| crystal | symmetry | case | method | remark | thermoelectric power at 300 K and a carrier density of 1e+18 cm⁻³ [μV K⁻¹] | thermoelectric power at 300 K and a carrier density of 1e+19 cm⁻³ [μV K⁻¹] | thermoelectric power at 300 K and a carrier density of 1e+20 cm⁻³ [μV K⁻¹] | thermoelectric power at 300 K and a carrier density of 1e+21 cm⁻³ [μV K⁻¹] |
|---|---|---|---|---|---|---|---|---|
| ordered Ba<sub>1.5</sub>Sr<sub>0.5</sub>NF | No. 8 | holes | HSE06 with spin–orbit coupling | The holes are so heavy that they may hop rather than move in bands, which the calculation assumes | 803 | 604 | 406 | 211 |